First-principles data

Compound & Space group & Case & Theory & Remark & Result \\
\hline
cubic BAs & - & C at the As position, under the most favourable growth conditions for the dopant, Δμ_C = 0 eV and Δμ_As = 0 eV relative to the elemental phases & r2SCAN with HSE06 band edges & not checked against measurements & formation energy with Fermi level at valence band top (charge -1) 2.48 eV; formation energy with Fermi level in mid gap 1.57 eV \\
the gas-phase dissociation O2⁺ → O⁺ + O & - & parent molecule: oxygen & ωB97M-V//ωB97X-D3(BJ) & not checked against measurements; unsure, as CCSD(T) disagrees & dissociation energy at 0 K 6.76 eV \\
the gas-phase ion-pair formation e⁻ + Te(NH2) → Te⁺ + NH2⁻ + e⁻ & - & - & PBE0-D3(BJ)//ωB97X-D3(BJ) & not checked against measurements & thermochemical threshold energy at 0 K 10.71 eV \\
TiCl$_{4}$ adsorbed on fluorinated rutile SnO$_{2}$(110) with 4.7 terminal and 4.7 bridging F per nm² & - & non-dissociative adsorption, θ = 0.78 nm⁻² & rev-vdW-DF2//r2SCAN+rVV10 & not checked against measurements; the gap nearly closes, so it's sensitive to the cell and method; depends on the slab's thickness & adsorption energy (negative if bound) -0.31 eV \\
single Mn adatom on one-layer MoS$_{2}$ & - & - & transition-state theory on PBEsol with r2SCAN+rVV10's prefactor & the same calculation in r2SCAN+rVV10 missed its lab check on barriers; assumes that the spin changes freely along the path; functionals disagree on its spin & rate per path of hopping in the easiest direction (25 °C) 38 s⁻¹; rate per path of hopping in the easiest direction (100 °C) 6300 s⁻¹; rate per path of hopping in the easiest direction (250 °C) 2.1e+06 s⁻¹; rate per path of hopping in the easiest direction (400 °C) 5.4e+07 s⁻¹ \\
gaseous GeH(OMe)⁺ & - & doublet, cation of: hydrido(methoxo)germanium & ωB97X-D3(BJ) & - & zero-point energy 1.306 eV; lowest harmonic wavenumber 53 cm-1; highest harmonic wavenumber 3208 cm-1 \\
tetragonal-phase (P4mm) PbTiO$_{3}$(001) with SrO-terminated SrRuO$_{3}$(001) top and bottom contacts shorted together & - & 17 cation planes thick, ending in TiO2, cubic perovskite SrRuO3 strained to fit the film, abrupt single-domain model, with Al in place of all the outermost cations at its top interface, polarized toward the top interface & PBEsol with a finer k-mesh on r2SCAN+rVV10 geometries & the same calculation in HSE06 missed its lab check; carriers spilled into the film in r2SCAN+rVV10, so barriers and fields reflect a pinned band edge, not the interface & electron barrier (interface that the polarization points away from) 1.67 eV; electron barrier (interface that the polarization points toward) 0.76 eV; hole barrier (interface that the polarization points away from) 0.00 eV; hole barrier (interface that the polarization points toward) 0.91 eV \\
Ni$_{5}$Al$_{3}$ & Cmmm & Ni-on-Al antisite defect, site of multiplicity 4 and symmetry m2m, with the a axis shorter than b & PBEsol + dilute-defect thermodynamics & not checked against measurements & effective (Arrhenius) formation energy at 300 °C (stoichiometric crystal) 1.02 eV; effective (Arrhenius) formation energy at 300 °C (0.2 at.% excess Al) 1.46 eV; effective (Arrhenius) formation energy at 300 °C (0.2 at.% excess Ni) 0.58 eV \\